Computed values

[LDA] Pb2TeSe (Pmc21), (110) surface, 12.9 Å film (remark: doubtful: it includes the strain energy of another functional's geometry): surface formation energy = 0.20 J m⁻²
[WC] NiAs-type chromium monotelluride, (11-20) surface plane, film thickness 4.1 Å (remark: doubtful: it includes the strain energy of another functional's geometry): surface formation energy = 0.47 J m⁻²
[PBE] orthorhombic Nb2AsP (Imm2), (0 1 0) surface plane, film thickness 5.1 Å: surface formation energy = 2.47 J m⁻²
[PBEsol] hexagonal TiSiC2 (P63mc), (10-10) surface plane, film thickness 14.0 Å: surface formation energy = 2.06 J m⁻²
[PBE] orthorhombic CsO3Cl (Pmn21), (1 0 0) surface plane, film thickness 13.1 Å: surface formation energy = 0.12 J m⁻²
[PBE] rutile magnesium fluoride, (1 0 0) surface plane, film thickness 9.4 Å: surface formation energy = 0.67 J m⁻²
[RPBE] trigonal GaAlN2 (P3m1), (11-20) surface plane, film thickness 6.3 Å (remark: doubtful: it includes the strain energy of another functional's geometry): surface formation energy = 1.79 J m⁻²
[PBE+D3(BJ)] LaSbTe (P4/nmm), (100) surface, 6.5 Å film (remark: doubtful: it includes the strain energy of another functional's geometry): surface formation energy = 1.17 J m⁻²